First-principles data

hexagonal BiC6Ge4Hf12Pb (P-6)
functional: DFT (r2SCAN)
B0: 151 GPa

tetragonal NiPtTa (I4mm)
functional: DFT (r2SCAN)
B0: 252 GPa

orthorhombic Ba2O7Ra2 (Cmmm)
functional: r2SCAN+rVV10
B0: 74 GPa

HgSc2HfS6 (Imma)
functional: DFT (r2SCAN)
B0: 60 GPa